[r²SCAN] InLa2Ni2 (space group Cmmm): magnetic moment = 0.00 μB/atom
[PBE] CoGeLiMn (space group F-43m): formation energy = -0.19 eV/atom
[PBE] GaGdZn (space group P-6m2): magnetic moment = 2.46 μB/atom
[r2SCAN+U] BiF4Li (space group P4/nbm): density = 6.32 g/cm³, energy above competing phases = 14 meV/atom